Calculated properties

Task: estimate the r2SCAN+U+rVV10 result for Tl2CaMnCl6 in #148.
Answer: mean atoms-in-molecules (AIM) charge on Tl 0.78 e, mean atoms-in-molecules (AIM) charge on Ca 1.59 e, mean atoms-in-molecules (AIM) charge on Mn 1.48 e and mean atoms-in-molecules (AIM) charge on Cl -0.77 e

Task: estimate the r2SCAN result for MgIrZnSi in #164.
Answer: mean atoms-in-molecules (AIM) charge on Mg 1.58 e, mean atoms-in-molecules (AIM) charge on Ir -2.83 e, mean atoms-in-molecules (AIM) charge on Zn 0.43 e and mean atoms-in-molecules (AIM) charge on Si 0.82 e

Q: What does HSE06 give for Yb3Re2O10 in #12?
A: The computed energy band gap is 0.71 eV.

Q: What does r2SCAN give for Mg2Rh5SiB2 in P4/mbm?
A: The enthalpy of formation is -0.75 eV per atom.

Q: What does r2SCAN give for Ti3Au4Al in #139?
A: The lightness in the CIE L*a*b* color space is 75, the colour parameter a* is 2, the b* is 6 and the CIE 1976 a,b chroma is 6.

Q: What does r2SCAN+rVV10 give for LiTl3U2Se6 in #12?
A: The U magnetic moment is 2.02 μB.

Task: estimate the r2SCAN result for Ag5AuSn2 in Pbam.
Answer: lightness in the CIE L*a*b* color space 85, colour parameter a* 6, b* 2 and CIE 1976 a,b chroma 6

Q: What does r2SCAN give for 9R-barium metasilicate?
A: The Ba 5p orbital occupancy per atom is 5.9, the VBM-referenced center of mass of the occupied Ba 5p partial DOS is -10.49 eV, the Si 3p orbital occupancy per atom is 0.9, the VBM-referenced center of mass of the occupied Si 3p partial DOS is -5.01 eV, the O 2p orbital occupancy per atom is 5.2 and the VBM-referenced center of mass of the occupied O 2p partial DOS is -2.77 eV.